Computed values

When Be4La2YScO10 (P1, #1) is calculated with DFT-PBE (remark: doubtful: it includes the strain energy of another functional's geometry), the formation energy referenced to the Cc phases of Be2LaYO5 and Be2LaScO5 is 13.26 meV/atom.